Calculated properties

We ran r2SCAN, with a core hole on BrCuSeZn (P3m1, trigonal) (element: Cu) and found that its mean Cu 2p3/2 core-level binding energy from core-hole calculations is 932.63 eV and its site-to-site spread in Cu 2p3/2 binding energy (max − min) is 1.15 eV.